DFT results

InGaZnO₄ (amorphous), O atom (bonded to 1 In, 2 Ga and 1 Zn; 2.65 Å from the defect) at an O vacancy holding one H (charge +1; as H on metal; the missing O was bonded to 3 In and 1 Zn; nearest metals Zn at 1.8 Å, In at 2.2 Å, In at 2.3 Å, In at 2.5 Å and Zn at 3.0 Å) by DFT (r2SCAN) (remark: such values missed their lab check; a learned potential made the glass) → C_Q (e²qQ/h) of ¹⁷O 1.41 MHz, quadrupolar asymmetry parameter ηQ 0.18